First-principles data

The C_{Si}–H_{i} pair in beta-silicon nitride (charge 0, spin 1/2, about Cs symmetry, nucleus: N with 1 C at 1.44 Å and 2 Si at 1.77 Å, 1.44 Å from the atom with the most spin) was studied in r²SCAN on HSE06 geometries (remark: this charge is never the stable one; the sign means little, as η is near 1), where its e²Qq/h (¹⁴N) equals 3.05 MHz.